Calculated properties

According to r2SCAN+rVV10, a neutral N vacancy (site 2 of 3) in ZrTi7N8 (Cmmm) (32-atom cell) has a density of states within about 0.4 eV of the Fermi level of 0.414 states/eV per atom.

According to PBEsol, fluorite-type In2Pt has a density of states within about 0.4 eV of the Fermi level of 0.343 states/eV per atom.

According to SCAN, the In_{Sn} defect (6-fold site) in Sn8AgAu6 (R-3) (1 in 16) has a density of states within about 0.4 eV of the Fermi level of 0.380 states/eV per atom.

At the v2-sregTM level, the Ti_{Pd}[0] defect (site 2 of 4) in Pd9Ti2Y (P4/mmm) (24-atom cell) shows a density of states within about 0.4 eV of the Fermi level of 0.534 states/eV per atom.

At the SOGGA11 level, Au3Sb2 (Ibam) shows a density of states within about 0.4 eV of the Fermi level of 0.403 states/eV per atom.

At the r2SCAN level, the Hf_{Ta} defect (site 2 of 4) in TiWTa4C6 (P3m1) (1 in 16) shows a density of states within about 0.4 eV of the Fermi level of 0.299 states/eV per atom.

According to TM, Ir7Fe (I4/mmm) has a density of states within about 0.4 eV of the Fermi level of 0.915 states/eV per atom and a largest spin moment on one atom of 2.914 μB.

At the HSE06 level, the C_{i}[0] defect in AlTi4SiC2 (P-6m2) (32-atom cell) shows a density of states within about 0.4 eV of the Fermi level of 0.335 states/eV per atom.